DFT results

At the r2SCAN level, the (100) surface of B2 TiZn [Pm-3m] shows a surface energy σ of 2.20 J m⁻².
At the r2SCAN level, the (110) surface of Nb3Au2 [I4/mmm] shows a surface energy σ of 1.80 J m⁻².
At the r2SCAN level, the (001) surface of NaCuTe [P4/nmm] shows a surface energy σ of 0.20 J m⁻².
According to r2SCAN, the (0001) face of Pd₃OsRe₄ [#187] has a surface energy σ of 1.46 J m⁻².
According to r2SCAN, the (110) face of Pd₂YSb [#225] has a surface energy σ of 0.95 J m⁻².
At the r2SCAN level, the (11-20) face of Al₂ZnNi₂ [#164] (spin-unpolarized) shows a surface energy σ of 1.71 J m⁻².
At the r2SCAN level, the (100) surface of C15 LuRh2 [Fd-3m] (another cut) shows a surface energy σ of 2.12 J m⁻².
According to r2SCAN, the (110) surface of V3Al [Pm-3m] has a surface energy σ of 2.36 J m⁻².
At the r2SCAN level, the (105) surface of Zr2Cd [I4/mmm] shows a surface energy σ of 1.59 J m⁻².
According to r2SCAN, the (111) surface of ZrPt [Cmcm] has a surface energy σ of 1.63 J m⁻².
At the r2SCAN level, the (011) face of Pd₂Y [#74] shows a surface energy σ of 1.16 J m⁻².
According to r2SCAN, the (001) surface of YAu2Si2 [I4/mmm] has a surface energy σ of 1.03 J m⁻².